Within DFT (PBEsol), cubic Zr4C3N in Pm-3m is found to have an incompressibility of 246 GPa.

Within DFT (r2SCAN), Hf4CN3 in Cmmm is found to have a unit-cell parameter a of 6.434 angstrom, a lattice parameter b of 9.085 angstrom and a lattice constant c of 3.210 angstrom.

hexagonal CaCuP in P63/mmc was studied in SevenNet-l3i5 (machine-learned potential), where its V/N equals 18.6 Å³/atom.

N substituting for O in α-quartz SiO2 in P3221 (16.7% N) was studied in hybrid DFT (HSE06), where its calculated largest Eg near the Fermi energy equals 3.648 eV, its calculated HOMO-LUMO energy gap ΔEHL equals 2.802 eV, its total spin moment per cell equals 1 Bohr magnetons and its largest local magnetic moment (spin contribution) equals 0.582 Bohr magnetons. Measurements on undoped SiO2 (quartz, P3121) find a band gap of 9.0 eV (approximate).

orthorhombic ordered Si0.5Ge0.5 in Pmma was studied in DFT-LDA, where its incompressibility equals 85 GPa.

Within DFT (PBE), a (10-10)-oriented surface of hexagonal TaNb5N6 in P-62m (13.3 Å thin film) is found to have an avg. NN distance rNN of 2.184 angstrom, a film thickness measured between the outermost atomic centers of 11.67 angstrom and a minimum nearest-neighbour distance of 2.063 angstrom.

A (110)-oriented surface of fluorite-type CoSi2 (9.4 Å thin film) was studied in DFT (PBEsol), where its electronic density of states near the Fermi level (within about 0.2 eV) equals 0.556 states/eV per atom.

Within optB86b-vdW, rhombohedral ScAlAs2 in R-3m is found to have an electronic density of states near the Fermi level (within about 0.4 eV) of 0.224 states/eV per atom.